First-principles data

Within hybrid DFT (HSE06), a copper interstitial defect adjacent to zinc substituting for aluminum in α-Al2O3 (remark: the host may rearrange around Zn_Al–Cu_i(-2); Zn_Al–Cu_i can rearrange into a lower defect; the host may rearrange around Cu_i(-1)) is found to have an association energy for (Zn_Al–Cu_i)^{-2} formed from Zn_Al^{-1} + Cu_i^{-1} (energy released on pairing) of 0.16 eV.
Tantalum substituting for hafnium adjacent to aluminum substituting for hafnium in m-HfO2 was studied in PBE0, where its association energy for (Al_Hf–Ta_Hf)^{+1} formed from Al_Hf^{0} + Ta_Hf^{+1} (energy released on pairing) equals 0.19 eV, its association energy for (Al_Hf–Ta_Hf)^{0} formed from Al_Hf^{-1} + Ta_Hf^{+1} (energy released on pairing) equals 0.41 eV, its association energy for (Al_Hf–Ta_Hf)^{-1} formed from Al_Hf^{-1} + Ta_Hf^{0} (energy released on pairing) equals 0.11 eV and its association energy for (Al_Hf–Ta_Hf)^{-2} formed from Al_Hf^{-1} + Ta_Hf^{-1} (energy released on pairing) equals -0.08 eV.
Within PBE0, tin substituting for silicon adjacent to nitrogen substituting for oxygen in α-quartz SiO2 [P3221] is found to have an association energy for (N_O–Sn_Si)^{0} formed from N_O^{0} + Sn_Si^{0} (energy released on pairing) of 0.31 eV.
Boron substituting for gallium adjacent to arsenic substituting for nitrogen in GaN was studied in hybrid DFT (HSE06), where its association energy for (As_N–B_Ga)^{+2} formed from As_N^{+1} + B_Ga^{+1} (energy released on pairing) equals 1.63 eV, its association energy for (As_N–B_Ga)^{+1} formed from As_N^{+1} + B_Ga^{0} (energy released on pairing) equals 1.19 eV and its association energy for (As_N–B_Ga)^{0} formed from As_N^{0} + B_Ga^{0} (energy released on pairing) equals 0.96 eV.